gaseous CrCpF, name: (cyclopentadienyl)fluorochromium / ωB97X-D3(BJ) / Hirshfeld charge on the Cr atom: 0.58 e / Hirshfeld charge on the cyclopentadienyl ligand: -0.18 e / Hirshfeld charge on the F atom: -0.39 e / Hirshfeld spin population on the Cr atom: 3.72 / Hirshfeld spin population on the cyclopentadienyl ligand: 0.20 / Hirshfeld spin population on the F atom: 0.08